{"compound": "InGaZnO₄ in the amorphous phase", "system": "Ga atom (bonded to 4 O; 3.57 Å from the defect) at an O vacancy holding one H (charge -1; as H on metal; the missing O was bonded to 2 In and 1 Zn; nearest metals In at 1.9 Å, Zn at 2.2 Å, In at 2.2 Å, Ga at 3.3 Å and Ga at 3.6 Å)", "method": "HSE06 on r2SCAN geometries", "remark": "such values missed their lab check; a learned potential made the glass; it may ionize in a larger cell; metals trap two of the electrons, and in HSE06 such forms are almost never as stable as charge +1; includes a lasting rearrangement of the glass", "quadrupole interaction constant C_Q of the ⁷¹Ga nucleus [MHz]": 20.1}